{"compound": "Cr₂MnTeO₈", "space_group": "Cmmm, no. 65", "method": "r2SCAN+U and HSE06", "frequency ω of the strongest infrared-active mode [cm⁻¹]": 505, "band strength A of the most intense IR absorption [km/mol]": 3525, "total IR intensity [km/mol]": 11535, "maximum polar-mode LO frequency ωLO [cm⁻¹]": 834}